First-principles data

zinc-blende gallium arsenide (F-43m), point defect Cl_As, q = 0, C2v by PBEsol at r2SCAN's lattice -> average distance between the defect Cl and its 2 neighbouring Ga atoms in a supercell of 64 lattice sites sampled at a single k-point 2.415 Å